Calculated properties

[GFN1-xTB (tight binding)] SSeZr [C2/m] (remark: doubtful: it relaxed to a cell whose proportions differ from the given one's by over 8%; without LO-TO splitting): top zone-centre optical mode = 275 1/cm